* Ru-Ir compound Ru3Ir5 (Amm2, orthorhombic), neutral ruthenium antisite on the iridium site (site 3 of 3), 32-atom cell, Ir-rich: MACE-MPA-0 (machine-learned potential) defect formation energy -0.10 eV
* chalcopyrite copper gallium selenide(1 1 0) (I-42d, tetragonal), 7.9 Å film: r2SCAN electron affinity 3.90 eV; vs observed: CuGaSe2 (I-42d): electron affinity = 4 eV